Calculated properties

Compound & Case & Theory & Remark & Activation energy of non-dissociative desorption at 250 °C (Arrhenius) [eV] & 150 °C rate constant for desorption as the intact molecule, as log10(k/s⁻¹) & 250 °C rate constant for desorption as the intact molecule, as log10(k/s⁻¹) \\
\hline
OH-terminated amorphous SiO$_2$ (4.1 OH nm⁻²) & tricarbonyl(2,3-dimethylbutadiene)ruthenium adsorbed on a full inhibitor layer of bis(dimethylamino)dimethylsilane (bound by SiMe2(NMe2)2 + H* → SiC4H12N* + C2H7N; 2.1 per nm²), surface cell area 1.45 nm² & transition-state theory on rev-vdW-DF2//r²SCAN+rVV10 & not checked against measurements; one patch of a glass that a learned potential made; the slab has a lower form; with estimated vibrations & 0.57 & 11.7 & 13.0 \\